clean ruthenium (0001) surface, reaction C2H5S* → C2H5* + S* at a full inhibitor layer of diethyl sulfide (bound by Et2S → C2H5S* + C2H5*; 2.5 per nm²), 1.57 nm² cell
functional: r2SCAN+rVV10
remark: this method missed its lab check on layers' densities and losses
kinetic barrier: 0.63 eV

bare Cu(111), reaction Ru(EtCp)(dmpd) → C14H19Ru* + H* (by C-H scission; Ru(EtCp)(dmpd) = (2,4-dimethylpentadienyl)(ethylcyclopentadienyl)ruthenium) at a full inhibitor layer of 3-hexyne (bound by hexyne → C6H9* + ½ H2; 2.7 per nm²), 1.48 nm² cell, gas at 10 Pa
functional: transition-state theory on optB88-vdW//r2SCAN+rVV10
remark: not checked against measurements; an unconfirmed saddle; the inhibitors move aside, over an unknown barrier; with estimated vibrations
activation energy for reaction out of the adsorbed state from the Arrhenius equation at 250 °C: 1.72 eV
log10 of the rate constant from the adsorbed state in s⁻¹ at 250 °C: -2.5
log10 of the fraction of impinging molecules that react at 250 °C: -14.5

SiOCH, modeled as methylated amorphous SiO2 with 2.8 Si-CH3 and 1.4 OH per nm², (1,3-cyclohexadiene)(methylcyclopentadienyl)iridium adsorbed, 1.45 nm² cell, gas at 10 Pa
functional: transition-state theory on rev-vdW-DF2//r2SCAN+rVV10
remark: not checked against measurements; one patch of a glass that a learned potential made; the slab may have a lower form
log10 of the equilibrium fractional coverage of the molecular (non-dissociated) precursor state at 250 °C, ignoring its reactions: -8.1

clean molybdenum (110) surface, MoO2Cl2 adsorbed on a full inhibitor layer of tris(dimethylamino)(methyl)silane (bound by SiMe(NMe2)3 → SiC5H15N2* + C2H6N*; 1.3 per nm²), less one molecule per cell,, 1.54 nm² cell
functional: rev-vdW-DF2//r2SCAN+rVV10
remark: not checked against measurements
molecular adsorption energy, E(surface + molecule) − E(surface) − E(molecule): -4.86 eV

amorphous Si3N4 with 4.3 NH2 and 4.3 NH per nm², reaction N-H* + Hf(NMe2)4 → N-Hf(NMe2)3* + HNMe2 (Hf(NMe2)4 = tetrakis(dimethylamido)hafnium) at a full inhibitor layer of benzoic acid (bound by PhCOOH + NH2* → C7H5O2* + NH3; 4.3 per nm²), 1.16 nm² cell, gas at 10 Pa
functional: transition-state theory on HSE06-D3(BJ)//r2SCAN+rVV10
remark: not checked against measurements; from a constrained structure, not a true saddle; its edge-sharing tetrahedra may be unusually reactive; one patch of a glass that a learned potential made; the final products' energy is unknown; the slab has a lower form; with estimated vibrations
lg(r_net / s⁻¹) per site, competing pathways excluded, T = 150 °C: -99.3
lg(r_net / s⁻¹) per site, competing pathways excluded, T = 250 °C: -81.6
lg(r_net / s⁻¹) per site, competing pathways excluded, T = 350 °C: -69.6

Si0.5Ge0.5(100) with OH on the Si end and H on the Ge end of each dimer, placed on alternate sides of the row, reaction MoO2Cl2 → MoOCl2(H)* + O* (in which the surface's Si-Ge bond parts, with what it took from the surface in brackets) at a full inhibitor layer of (dimethylamino)trimethylsilane (bound by SiMe3(NMe2) + H* → SiC3H9* + C2H7N; 3.3 per nm²), less one molecule per cell,, 1.22 nm² cell, gas at 10 Pa
functional: transition-state theory on rev-vdW-DF2//r2SCAN+rVV10
remark: not checked against measurements; a structure isn't fully relaxed; from a constrained structure, not a true saddle; one random arrangement of the alloy; other bonds change too; the product can fall back, so it assumes a further step that takes 1 s; with estimated vibrations
lg(r_net / s⁻¹) per site, competing pathways excluded, T = 250 °C: -8.6
lg(r_net / s⁻¹) per site, competing pathways excluded, T = 400 °C: -8.6
lg(r_net / s⁻¹) per site, competing pathways excluded, T = 550 °C: -9.6

Si(100)-(2×1), with one NH2 and one H on each dimer, and every NH2 on the same side of the row, reaction Mo(CO)6 → Mo(CO)5* + CO, 1.18 nm² cell
functional: ωB97M-V//r2SCAN+rVV10
remark: r2SCAN+rVV10 missed its lab check on barriers
activation barrier from the adsorbed state: 1.47 eV
energy of the transition state with respect to the separated reactants: 0.89 eV

clean TiN(100), reaction Ru(tmm)(CO)3 → Ru(tmm)(CO)2* + CO* (Ru(tmm)(CO)3 = tricarbonyl(trimethylenemethane)ruthenium) at a full inhibitor layer of isopropanol (bound by iPrOH → C3H7O* + ½ H2; 5.0 per nm²), 1.78 nm² cell, gas at 10 Pa
functional: transition-state theory on rev-vdW-DF2//r2SCAN+rVV10
remark: not checked against measurements; its electronic state is in doubt; the product can fall back, so it assumes a further step that takes 1 s; with estimated vibrations
lg(r_net / s⁻¹) per site, competing pathways excluded, T = 150 °C: -26.6
lg(r_net / s⁻¹) per site, competing pathways excluded, T = 250 °C: -22.2
lg(r_net / s⁻¹) per site, competing pathways excluded, T = 350 °C: -20.5

aminated monoclinic HfO2(001) with 3.8 × 10¹⁴ cm⁻² bridging NH2 and 3.8 × 10¹⁴ cm⁻² bridging OH, tricarbonyl(trimethylenemethane)ruthenium adsorbed, 1.06 nm² cell
functional: rev-vdW-DF2//r2SCAN+rVV10
remark: not checked against measurements; a lower, reacted state exists; the slab has a lower form
molecular adsorption energy, E(surface + molecule) − E(surface) − E(molecule): -0.47 eV

a-Al2O3 with a surface OH coverage of 7.2 per nm², reaction O-H* + WOCl4 → O-WOCl3* + HCl at a full inhibitor layer of aniline (bound by aniline + OH* → C6H6N* + H2O; 4.5 per nm²), 1.11 nm² cell, gas at 10 Pa
functional: transition-state theory on rev-vdW-DF2//r2SCAN+rVV10
remark: not checked against measurements; from a constrained structure, not a true saddle; its electronic state is in doubt; one patch of a glass that a learned potential made; the final products' energy is unknown; the slab has a lower form; with estimated vibrations
lg(r_net / s⁻¹) per site, competing pathways excluded, T = 250 °C: -37.7
lg(r_net / s⁻¹) per site, competing pathways excluded, T = 400 °C: -29.4
lg(r_net / s⁻¹) per site, competing pathways excluded, T = 550 °C: -24.2

clean C54-TiSi2(001) surface, reaction [C6H6N]* + MoCl5 → Cl* + [C6H6N]MoCl4 at a full inhibitor layer of aniline (bound by aniline → C6H6N* + H*; 4.5 per nm²), 1.57 nm² cell, gas at 10 Pa
functional: transition-state theory on rev-vdW-DF2//r2SCAN+rVV10
remark: not checked against measurements; from a constrained structure, not a true saddle; the slab has a lower form; with estimated vibrations
log10 of the fraction of impinging molecules that react at 400 °C: -16.5

disordered RuO2 layer on Ru(0001), with 3.8 OH per nm² (a model of ruthenium's native oxide), reaction O-H* + Mo(NMe2)4 → O-Mo(NMe2)3* + HNMe2 (Mo(NMe2)4 = tetrakis(dimethylamido)molybdenum), 1.57 nm² cell, gas at 10 Pa
functional: transition-state theory on r2SCAN+rVV10
remark: this method missed its lab check on sticking probabilities; a lower path may exist; includes a change of the surface's moments; includes a rearrangement of the surface; one patch of a glass that a learned potential made
lg(r_net / s⁻¹) per site, competing pathways excluded, T = 150 °C: 4.2
lg(r_net / s⁻¹) per site, competing pathways excluded, T = 250 °C: 4.1
lg(r_net / s⁻¹) per site, competing pathways excluded, T = 350 °C: 4.1
lg(r_net / s⁻¹) per site, competing pathways excluded, T = 450 °C: 4.1

clean tungsten (110) surface, reaction MoO2(acac)2 → MoO(acac)2* + O* (MoO2(acac)2 = bis(acetylacetonato)dioxomolybdenum) at a full inhibitor layer of butanethiol (bound by BuSH → C4H9S* + ½ H2; 6.1 per nm²), less one molecule per cell,, 1.48 nm² cell, gas at 10 Pa
functional: transition-state theory on rev-vdW-DF2//r2SCAN+rVV10
remark: not checked against measurements; from a constrained structure, not a true saddle; the inhibitors move aside, over an unknown barrier; the reference layer relaxed to a lower form; the top may be a constrained point on the way into the layer; with estimated vibrations
log10 of the rate constant from the adsorbed state in s⁻¹ at 250 °C: -22.5

amorphous WO3 with 4.1 OH per nm² (a model of tungsten's native oxide), carrying the product of Mo(PhEt)2 → Mo(PhEt)* + PhEt, reaction Mo(PhEt)* + H2 → Mo(H2)* + PhEt, 1.46 nm² cell, gas at 10 Pa
functional: transition-state theory on rev-vdW-DF2//r2SCAN+rVV10
remark: not checked against measurements; a lower path may exist; from a constrained structure, not a true saddle; one patch of a glass that a learned potential made; the precursor's own reaction is doubtful; with estimated vibrations
lg(r_net / s⁻¹) per site, competing pathways excluded, T = 150 °C: -9.2
lg(r_net / s⁻¹) per site, competing pathways excluded, T = 250 °C: -6.7
lg(r_net / s⁻¹) per site, competing pathways excluded, T = 350 °C: -5.0
lg(r_net / s⁻¹) per site, competing pathways excluded, T = 450 °C: -3.7

bare C54-TiSi2(001) versus amorphous SiO2 with 4.1 OH per nm², initial uptake of dimethylbis(methylcyclopentadienyl)hafnium with no inhibitor, precursor at 10 Pa
functional: transition-state theory on r2SCAN+rVV10 (no better than guessing on published processes)
remark: this method missed its lab check on sticking probabilities; first steps on ideal surfaces, not a film's selectivity; one patch of a glass that a learned potential made; the slab has a lower form; this approach missed its lab check on selectivity; uptake on TiSi2(001) may be too high
decimal log of the ratio of uptake rates on TiSi2(001) and on SiO2 at 150 °C: 0.7
decimal log of the ratio of uptake rates on TiSi2(001) and on SiO2 at 250 °C: 1.7
decimal log of the ratio of uptake rates on TiSi2(001) and on SiO2 at 350 °C: 2.3

OH-terminated wurtzite ZnO(0001) with a bridging hydroxyl density of 5.6 nm⁻², reaction [C6H5N]H* + MoCl5 → [C6H5N]MoCl4* + HCl at a full inhibitor layer of aniline (bound by aniline + OH* → C6H6N* + H2O; 4.9 per nm²), 1.44 nm² cell
functional: HSE06-D3(BJ)//r2SCAN+rVV10
remark: not checked against measurements; from a constrained structure, not a true saddle; the adsorbed precursor is ionized, so this holds only at about one per cell; the polar slab has an unscreened field
activation barrier from the adsorbed state: 4.15 eV